Simulation summary

| Crystal | Space group | Method | Electronic density of states near the Fermi level (within about 0.4 eV) [states/eV per atom] |
|---|---|---|---|
| TaTi2Ni3Al18 | C2 | r2SCAN+rVV10 | 0.366 |